Calculated properties

hybrid DFT (HSE06) run on CdZnS2 [P-4m2] finished: calculated minimum direct band gap = 2.54 eV
DFT (r2SCAN) run on FeBi2 [I4/mcm] finished: bulk modulus B_0 = 67 GPa
DFT (r2SCAN) run on ScCrMn [Amm2] finished: transport spin polarization (negative if minority spins dominate) = 0.00 %, minimum directional plasma frequency = 1.01 eV, ħω_p (largest principal component) = 1.11 eV, ρλ figure of merit = 48.7 10⁻¹⁶ Ω m², ρλ along the best axis = 46.7 10⁻¹⁶ Ω m², ρλ figure of merit along the least favorable axis = 51.9 10⁻¹⁶ Ω m²
isotropic Eliashberg theory in r2SCAN run on Ba2PdCu [R3m] finished: superconducting critical temperature T_c (isotropic Migdal–Eliashberg, r2SCAN) = 0.0 K
DFT (r2SCAN) run on LaSeI [Pmmn] finished: formation energy per atom = -2.07 eV per atom
DFT (r2SCAN) run on InAgTeS [I2_12_12_1] finished: calculated band gap E_g = 0.70 eV
DFT (r2SCAN) run on MoTa3 (001) [Immm] finished: γ_surf = 2.82 J m⁻²
DFT (r2SCAN) run on Hf2BC (101) [Cmcm] finished: WF = 3.80 eV
DFT (r2SCAN) run on Ga4Th3 [Immm] (remark: the magnetic order is undecided) finished: highest magnetic moment on any atom = 0.16 μB, magnetization = 0.07 T, Fermi-level spin polarization magnitude = 20 %, magnetic energy difference ΔE = E_other − E_FM (lowest-energy other order) = 5 meV per magnetic atom
HSE06 with independent particles run on HfMgO3 [R-3], wavelength: 589 finished: linear absorption coefficient at a wavelength of 589 nm from HSE06 hybrid-functional bands = 0 per μm, ion-clamped IPA dielectric constant computed on HSE06 bands = 3.49, Abbe number ν_d calculated with HSE06 bands = 52.8
r2SCAN+rVV10 run on InAs3Se6 [P2_1/m] finished: magnetic moment per atom = 0.00 μ_B/atom
DFT (r2SCAN) run on RhSi2 [Fm-3m] finished: shear modulus = 22 GPa, elastic modulus (E) = 63 GPa
Boltzmann equation in r2SCAN run on Ca2NdTaO6 [Pc] finished: wave-like tunneling fraction of the lattice thermal conductivity at room temperature from the Boltzmann transport equation with r2SCAN = 30.87 %, max-to-min anisotropy ratio of the phonon thermal conductivity at room temperature from r²SCAN BTE calculations = 1.10, smallest principal value of the lattice thermal conductivity tensor at room temperature from the Boltzmann transport equation with r²SCAN = 1.73 W m⁻¹ K⁻¹, average relative linewidth ⟨Γ/ω⟩ at room temperature from the r2SCAN phonon Boltzmann equation = 4.48 %, mean phonon thermal conductivity at room temperature calculated with the r2SCAN functional = 1.83 W m⁻¹ K⁻¹
DFT (r2SCAN) run on SmPdZn [P-62m] finished: cell volume per atom = 20.2 A^3/atom
Boltzmann equation in r2SCAN, with O's mass set to 21.9 run on VMg2O3 [P-3m1], temperature: 300, mass of: O, mass: 21.9 (remark: without scattering by spins) finished: Tr(κ_ph)/3 at room temperature from the phonon Boltzmann equation at the r2SCAN level, with one atomic species assigned a different mass = 36.68 W m⁻¹ K⁻¹, lattice thermal conductivity along the most conductive direction at room temperature (BTE, r2SCAN, atomic mass of one element changed) = 40.87 W m⁻¹ K⁻¹, lattice thermal conductivity along the least conductive direction at room temperature (BTE, r2SCAN, one element's atomic mass modified) = 28.28 W m⁻¹ K⁻¹, r2SCAN-BTE phonon thermal conductivity anisotropy factor (highest/lowest direction) at room temperature after changing the atomic mass of one element = 1.45, orientationally averaged lattice thermal conductivity κ_l at room temperature with monoisotopic elements and mass substitution on one species (Peierls–Boltzmann equation, r2SCAN) = 40.42 W m⁻¹ K⁻¹, κ_ph,a (300 K, r2SCAN BTE, modified mass for one atomic species) = 40.87 W m⁻¹ K⁻¹
r2SCAN's bands fitted to HSE06's (with spin-orbit coupling) run on BaMg2P2 [P-3m1] finished: SOC-included HSE06 gap of the input bands = 1.76 eV
DFT (r2SCAN) run on Ga5Rh3Y2 [Ibam] finished: cell volume per atom = 17.6 A^3/atom
hybrid DFT (HSE06) run on AgAsO2 [Pbca], carriers: holes finished: smallest eigenvalue of the HSE06 hole effective mass tensor = 3.50 m_e, maximum effective mass of holes over all directions with the HSE06 hybrid functional = 20.11 m_e, assured HSE06 hole DOS effective mass = 5.85 m_e, valence band complexity factor N_v*K* from HSE06 = 2.1, assured hole Fermi surface complexity factor (HSE06) = 1.5, HSE06 minimum direct VB1–VB2 splitting near the VBM = 0.00 eV
DFT-PBEsol run on Sc3SbTe2 [P-3m1] finished: electrical resistivity at 300 K = 39.5 μΩ-cm
r2SCAN+DMFT at 600 K with no U on the anions, paramagnetic, from the conductivity under 0.5 eV run on Li2Cr2P3O12 [P-1] finished: DMFT plasma energy from the partial conductivity sum rule with a cutoff of 0.5 eV = 0.28 eV
DFT (r2SCAN) run on In2Cu2SeS3 [C2] finished: ε_elec from r2SCAN = 9.81
DFT (r2SCAN) run on Cu3CaGe2 [P6/mmm] finished: magnetic moment per atom = 0.00 μ_B/atom
DFT (r2SCAN) run on anti-NiAs-type NbN (10-11) finished: γ_surf = 2.40 J m⁻²
r2SCAN, for the best-conducting or the mean polarisation run on Hf2Si [I4/mcm] (remark: above a zero of ε1 at 2.21 eV that is too damped to count) finished: energy ħω_pl of the lowest plasma resonance (highest-conductivity or mean polarisation) = 18.76 eV
Boltzmann equation in PBEsol run on ZrMgO3 [R3c], temperature: 300 finished: directionally averaged lattice thermal conductivity κ_l at room temperature from the phonon BTE with PBEsol force constants = 9.70 W m⁻¹ K⁻¹, smallest eigenvalue of κ_lat (PBEsol, phonon BTE, T = 300 K) = 9.42 W m⁻¹ K⁻¹, ratio of κ_ph in the most conductive direction to that in the least conductive (300 K, Boltzmann equation, PBEsol) = 1.09, phonon ⟨Γ/ω⟩ at room temperature (PBEsol, BTE) = 1.66 %, ratio of off-diagonal to total phonon thermal conductivity at room temperature in a PBEsol BTE calculation = 3.90 %
r2SCAN+rVV10, from the optical spectrum run on SnInSb [P3m1] finished: plasma frequency of the Drude term = 6.30 eV
DFT (r2SCAN) run on alpha-CdSO4 finished: crystallographic density D_x = 4.71 g cm⁻³, energy relative to competing phases = -91 meV atom⁻¹, atomization energy per atom = 4.07 eV per atom [lab value: density = 4.691 g/cm³ (293 K)]
DFT (r2SCAN) run on V2TiC3 [P-3m1] finished: cell volume per atom = 9.3 A^3/atom
DFT (r2SCAN) run on Cu2GeSe2S [Imm2] finished: bulk modulus B_0 = 71 GPa
DFT (r2SCAN) run on Ir5La8Ba [I4/m] finished: formation energy per atom = -0.50 eV per atom
DFT (r2SCAN) run on TlHo (111) [Pm-3m] finished: γ_surf = 0.94 J m⁻²
r2SCAN+rVV10 run on Sc5SiTe4 (310) [I4/m] finished: WF = 3.52 eV